DFT results

Crystal	Case	Functional	Remark	Molecular E_ads, negative for exothermic adsorption [eV]
bare TiN(100)	MoO2Cl2 adsorbed on a full inhibitor layer of methanethiol (bound by MeSH → CH3S* + ½ H2; 6.2 per nm²), less one molecule per cell,, 1.78 nm² cell	r2SCAN+rVV10	not checked against measurements	-2.34
amorphous HfO2 with 6.7 OH per nm²	(cyclopentadienyl)tris(dimethylamido)hafnium adsorbed on a full inhibitor layer of 1-hexyne (bound by BuCCH + OH* → C6H9* + H2O; 5.0 per nm²), 1.19 nm² cell	HSE06-D3(BJ)//r2SCAN+rVV10	not checked against measurements; one patch of a glass that a learned potential made	-0.82
amorphous SiO2 surface bearing 4.1 OH groups per nm²	tetrakis(dimethylamido)hafnium adsorbed on a full inhibitor layer of (dimethylamino)dimethyl(octyl)silane (bound by SiMe2(nOct)(NMe2) + H* → SiC10H23* + C2H7N; 2.8 per nm²), less one molecule per cell,, slab cell with a surface area of 1.45 nm²	r2SCAN+rVV10	not checked against measurements; a better pose may have been missed; one patch of a glass that a learned potential made; the reference layer relaxed to a lower form; the slab has a lower form	-0.87